- amorphous HfO2 with 6.7 OH per nm², (cyclopentadienyl)trimethoxohafnium adsorbed on a full inhibitor layer of aniline (bound by aniline + OH* → C6H6N* + H2O; 4.2 per nm²), 1.19 nm² cell, gas at 10 Pa: transition-state theory on ωB97M-V//r²SCAN+rVV10 (remark: not checked against measurements; one patch of a glass that a learned potential made; with estimated vibrations) log10 of the equilibrium fractional coverage by the intact molecule at 250 °C, ignoring reactions -7.5